First-principles data

r²SCAN+rVV10 with HSE06 band edges predicts that substitutional manganese on the zinc site (MnZn) in ordered Cd0.25Zn0.75Se [P-4m2, tetragonal] (2f position, fractional coordinates 0.5, 0.5, 0.26) has a N_unpaired (q = 0) of 5.

r²SCAN predicts that phosphorus interstitial migration in bixbyite In2O3 (+5 charge state) (remark: r2SCAN's barrier changed by -0.57 eV from the smaller supercell to the larger, so it may not be converged in the cell's size; this method missed its lab check) has a 3D migration barrier of 1.99 eV.